Simulation summary

compound  symmetry  case  functional  lowest Γ-point phonon frequency excluding acoustic modes (imaginary reported as negative) [cm-1]
V<sub>2</sub>CN  P4/mmm, #123  -  DFT-r2SCAN  206.5
TiSi  Cmmm  +2.4% biaxial strain in the (100) plane, other dimensions held  DFT-PBEsol  105.9
trigonal tellurium  -  +1.5% biaxial strain in the (10-10) plane  DFT-PBEsol  76.25
titanium aluminide  P-6m2, #187  -  DFT-r2SCAN  187.8
SrCaAl2O6  P4/mmm  -  CHGNet 0.3.0 (machine-learned potential)  107.3
Sr<sub>2</sub>SnZrO<sub>6</sub>  I4/m, #87  -  rigid-ion Morse (force field)  -45.22
ordered Ta<sub>0.5</sub>Nb<sub>0.5</sub>C  P-6m2, #187  -0.8% biaxial strain in the (0001) plane  DFT (LDA)  211.6
CdPbSTe  R3m, #160  -  PET-OMat-S (machine-learned potential)  26.87
Sc<sub>4</sub>ZnPb  P-6m2, #187  -  SevenNet-0 (machine-learned potential)  29.64
Co<sub>2</sub>Ti<sub>2</sub>SiGe  P-6m2, #187  -  PET-OMat-S (machine-learned potential)  -62.90
BaPd2Bi2  P4/mmm  -  DFT-PBEsol  13.75
In3GaAs3Sb  Amm2  -  MACE-MPA-0 (machine-learned potential)  37.55
alpha-cristobalite silica  P4<sub>1</sub>2<sub>1</sub>2, #92  -1% uniaxial strain along [001]  non-SCC DFTB (tight binding)  42.14
LiBiCl<sub>4</sub>  C2/m, #12  -  optB88-vdW  65.63
filled skutterudite CeRu₄P₁₂  -  at 6 gigapascals  DFT-r2SCAN  92.10
PbSi<sub>3</sub>C<sub>2</sub>Ge<sub>2</sub>  Pmm2, #25  -  GFN1-xTB (tight binding)  42.76